GGA-PBEsol predicts that TlNO2 (space group P31) has a formation energy from the elements of -0.4 eV per atom. In the lab, TlNO2 (cubic, Pm-3m) shows a formation enthalpy of -142 kJ/mol (298 K).